Calculations on HoKS₂ (R-3m) with HSE06 yield a high-frequency dielectric constant of 4.36, a n of 2.09, an optical birefringence of 0.230, a sub-bandgap reflectance of 0.124 and an electronic contribution to the polarizability of 12.7 Å³ per formula unit.